Calculated properties

Q: What does r²SCAN give for CoNi15Zn4 in P4/mmm?
A: The V/N is 10.9 Å³ per atom.

Q: What does r²SCAN give for Au1 Zn1 Zr1 in P-62m, No. 189?
A: The V/N is 18.2 Å³ per atom.

Q: What does r2SCAN+rVV10 give for Br12 Cs1 Na3 Pb4 in Im-3, No. 204?
A: The V/N is 35.0 Å³ per atom.

Task: estimate the r²SCAN result for Mn1 Ru3 Ta2 in P4/mmm, No. 123.
Answer: V/N 15.3 Å³ per atom